Compound & System & Method & Remark & Bader charge of Ni [e] & net magnetic moment (spin) [μ_B] \\
\hline
an extra Ni atom in amorphous HfSiO4 & charge +2, mean over cells' lowest sites & r²SCAN & a learned potential made the glass & 1.34 & 2 \\